Simulation summary

compound	case	theory	remark	result
oxygen vacancy near the a-La2O3/a-SiO2 interface	z = 0.3 Å into a-SiO2 (z = 0 at interface 1), bonding neighbors: 2 La, 1 Si	DFT-HSE06	one site in one model; not converged with the cell's size; this method missed its lab check	(+2/0) charge transition level above the a-La2O3 VBM 2.47 eV; E_C − E_t (+2/0, a-La2O3) 2.25 eV; (+2/0) charge transition level above the a-SiO2 VBM 4.52 eV; E_C − E_t (+2/0, a-SiO2) 2.95 eV
oxygen vacancy near the a-La2O3/a-HfO2 interface	z = 1.5 Å into a-La2O3 (z = 0 at interface 2), bonding neighbors: 1 Hf, 2 La	HISS	one site in one model; a lower structure may be missing; the same calculation in HSE06 missed its lab check	(+2/+1) charge transition level above the a-La2O3 VBM 4.25 eV